Calculated properties

4H-silicon carbide in P6$_3$mc, pair made of an interstitial hydrogen atom and a vanadium-on-silicon substitution, 4H polytype, charge -2, spin 1, on the quasi-cubic site of Si, about Cs symmetry, nucleus: Si with 4 C at 1.83 to 1.93 Å and 1 H at 1.87 Å, 2.94 Å from the atom with the most spin, mean of 2 alike by HSE06 (remark: the isotropic part lacks core polarization) -> eigenvalue of A(²⁹Si) closest to zero -16.6 MHz, ²⁹Si A-tensor principal component of second-largest magnitude -16.9 MHz, largest-magnitude principal value of the ²⁹Si hyperfine tensor -19.0 MHz